{"compound": "In2Se3", "space_group": "C2", "method": "HSE06+D3", "magnetic moment [Bohr magnetons per atom]": 0.00}